Calculated properties

Compound	Symmetry	Functional	Bulk modulus [GPa]
YAg2Si2	I4/mmm	r²SCAN	106
Pd3SrGe	Imma	GGA-PBEsol	87
Co3CuNi2	P3m1	MACE-MPA-0 (machine-learned potential)	197
OsP4	C222_1	MACE-MPA-0 (machine-learned potential)	168